Computed values

w-MgSe with a 180° domain wall on (21-30), IDB* inversion domain boundary, kinks every 2½ unit cells, wall step by motion of these kinks, biaxial strain of -3% normal to the c axis / r2SCAN+rVV10 / average magnesium bond length within a domain 2.540 angstrom / mean bond distance around Mg atoms at the domain wall 2.533 angstrom / ⟨d(Mg)⟩, saddle point of wall motion 2.527 angstrom
MgO (halite structure), (001) layer biaxially strained by +1%, I4/mmm space group / r2SCAN+rVV10 (remark: not checked against measurements) / average Mg bond length 2.103 angstrom / minimum bond length around Mg 2.082 angstrom / effective number of nearest neighbors around Mg 6 / max. Mg displacement from ideal site 0.00 angstrom / max. O displacement from ideal site 0.00 angstrom
(111)-stacked superlattice of MgO and BeO, both in the sodium chloride structure, C2/m symmetry, alternating blocks of 5 and 1 cation planes, mechanically free / r2SCAN+rVV10 (remark: not checked against measurements) / average Mg bond length 2.083 angstrom / minimum bond length around Mg 2.024 angstrom / effective number of nearest neighbors around Mg 6 / max. Mg displacement from ideal site 0.55 angstrom / average Be bond length 1.680 angstrom / minimum bond length around Be 1.566 angstrom
α-PbO2-type TiO2 with 1 Mg for Ti and 1 W for Ti in 8 formula units, lowest arrangement found, stress-free, space group C2 / r2SCAN+rVV10 (remark: not checked against measurements; the α-PbO2-type cell's phonons weren't tested) / average Mg bond length 2.058 angstrom / effective number of nearest neighbors around Mg 5.8 / average Ti bond length 1.937 angstrom / effective number of nearest neighbors around Ti 5.4 / average W bond length 1.901 angstrom / effective number of nearest neighbors around W 5.7